Calculated properties

Task: estimate the LAK on r²SCAN geometries result for an In atom (bonded to 5 O; 3.55 Å from the defect) at an O vacancy holding two H (charge +2; as one H on metal and a hydroxyl; the missing O was bonded to 1 In, 1 Ga and 2 Zn; nearest metals Ga at 1.8 Å, In at 2.1 Å, Zn at 2.4 Å, Zn at 2.5 Å and In at 3.5 Å) in amorphous phase of InGaZnO4 (270 K/ps quench) (remark: such values missed their lab check, which had only other elements; a learned potential made the glass).
Answer: ¹¹⁵In nuclear quadrupole coupling constant (C_Q) 124 MHz